Simulation summary

Pr$_{2}$Zn$_{5}$Sn (Cmcm, orthorhombic) | r²SCAN | R at λ = 450 nm: 53 % | R at λ = 550 nm: 49 % | R at λ = 633 nm: 50 % | R at λ = 650 nm: 52 %